DFT results

ωB97X-D3(BJ) predicts that the gas-phase abstraction Ti(N(CH3)2)2Cl2 + SiCl3 → Ti(N(CH3)2)2Cl + SiCl4 has an entropy of activation at 298 K and 1 bar (doublet pathway, from separated reactants) of -203.4 J/(mol K) and a vibrational zero-point component of Δ‡H on the doublet PES referenced to the separated reactants of 3.3 kJ mol⁻¹.